Computed values

When F$_{6}$SiSn (C2/c) is calculated with HSE06, the calculated bandgap is 6.4 eV.
When C$_{12}$H$_{10}$Cl$_{2}$HgN$_{4}$ (P$\bar{1}$) is calculated with r²SCAN+rVV10 shifted to the HSE06 gap, the absorption threshold for vertical transitions at α = 1 μm⁻¹ is 4.36 eV, the calculated energy difference ΔE (absorption onset minus band gap) is 0.11 eV, the absorption threshold for vertical transitions at α = 10 μm⁻¹ is 4.52 eV, the α$_{direct}$ at λ = 589 nm is 0.00 per μm and the photovoltaic efficiency limit of a 0.5 μm film from direct optical transitions is 0.0 %.
We ran r2SCAN on AuPd$_{5}$Sc$_{6}$ (Cmmm) and found that its G is 38.9 GPa, its E-modulus is 105 GPa, its Poisson coefficient is 0.35, its mass per unit volume is 7.62 g/cc, its bulk modulus of elasticity is 120 GPa and its universal elastic anisotropy (A$_{U}$) is 0.08.
When AlNi$_{3}$YZn (P2/m) is calculated with r2SCAN, the mean Bader charge on yttrium atoms is 1.69 e, the mean Bader charge on nickel atoms is -0.95 e, the mean Bader charge on zinc atoms is -0.40 e and the mean Bader charge on aluminum atoms is 1.54 e.
When Cr$_{2}$FeNi$_{9}$ (P4/mmm) is calculated with r2SCAN, the magnetization M is 1.1 μB/atom.
We ran r2SCAN on CaIn$_{2}$La (I4/mmm) and found that its electronic DOS at the Fermi energy is 0.38 per eV per atom.
When CaGe$_{4}$Ni$_{6}$ (P$\bar{6}$m2) is calculated with r2SCAN, the optical absorption per unit volume of a small spherical particle in water between 400 and 700 nm is 18 μm²/μm³ and the optical absorption per unit volume of a small spherical particle in water between 700 and 1350 nm is 6.0 μm²/μm³.
When C$_{4}$H$_{15}$N$_{9}$O$_{12}$ (P$\bar{1}$) is calculated with r²SCAN+rVV10, the enthalpy of formation is -0.3 eV/atom.